Computed values

Fe3 Mn1 [#59]
functional: MEAM (force field)
compression modulus: 154 GPa